r2SCAN predicts that the (10-11) face of Ir3SrB2 [P6/mmm] has a surface energy of 1.79 J/m2.
PBE gives F–Si(O)–O–Si–H dimers a strain and crowding energy of 0.60 eV per dimer.
r2SCAN gives the (331) face of Mg2LuLa [Fm-3m] a surface energy of 1.05 J/m2.
HSE06 predicts that Rb2CF6 [I-42m] has a calculated least direct gap of 6.95 eV.
vdW-DF-cx gives BaGeCl4 [P2_1] a net moment of 0.00 μB/atom.
r²SCAN+rVV10 gives Pb2TeO5 [C2/c] a net moment of 0.00 μB/atom.
the free ion's multiplets predicts that CuCeAs2 [P4/nmm] has a free f ion's effective moment at 300 K of 2.6 μB.
PBE predicts that AlTh [Cmcm] has a density of 8.05 g/cm³, an energy above competing phases of 22 meV/atom, a cohesive energy of 5.18 eV/atom and a states at Fermi level of 1.04 per eV per atom. As measured, it has a density of 8.111 g/cm³ (X-ray density).
r2SCAN predicts that TaSrN2 [R-3m] has a density of 9.35 g/cm³, a cohesive energy of 6.05 eV/atom and a states at Fermi level of 0.337 per eV per atom.
PBE segregation energy in McLean's isotherm gives Ag(0.14% Cu) with Σ5(310) grain boundaries and 40 nm grain size a solute left in the grains of 0.098 at%.
r²SCAN+rVV10 gives the (110) face of ThPd3Se4 [Pm-3n] a surface energy of 0.78 J/m2.
r²SCAN, against HSE06's band edges predicts that a N atom occupying an O lattice site in V2RhInO8 [C2/m] has a defect's acceptor level, above the valence-band top of 1.68 eV and a defect's deepest level, from the nearer band edge of 1.58 eV.
PBE predicts that AlLa3 [Pm-3m] has a net moment of 0.00 μB/atom.
r2SCAN predicts that Pt2RbGe2 [I4/mmm] has a volume of 23.9 Å³/atom.
r2SCAN predicts that Fe2SrBaO6 [P4/mmm] (remark: the magnetic order is undecided) has a net moment of 0.80 μB/atom.
r²SCAN+rVV10 gives gamma-cesium lead iodide a density of 5.12 g/cm³, an energy above competing phases of 26 meV/atom and a cohesive energy of 2.82 eV/atom.
r2SCAN gives RaPdP [P213] a net moment of 0.00 μB/atom.
r²SCAN+rVV10 predicts that HfSiS [P4/nmm] has an energy of formation of -1.30 eV/atom.
r²SCAN+rVV10 predicts that the (001) face of Ce4B3C4 [P2/m] has a surface energy of 1.80 J/m2.
r2SCAN gives Zn2Ni3Sr [P6/mmm] a net moment of 0.00 μB/atom.
r2SCAN predicts that LuYIr2 [Fm-3m] has a density of 13.98 g/cm³, an energy above competing phases of 11 meV/atom, a cohesive energy of 6.60 eV/atom and a states at Fermi level of 0.34 per eV per atom.
HSE06 gives SbAsO4 [P2_1/m] a calculated band gap of 4.70 eV.
PBE predicts that the (001) face of Ru2RbP2 [I4/mmm] has a work function of 1.08 eV.
PBE gives Ga3Sc5 [P6_3/mcm] a density of 4.25 g/cm³, an energy above competing phases of 18 meV/atom, a cohesive energy of 4.08 eV/atom and a states at Fermi level of 1.29 per eV per atom.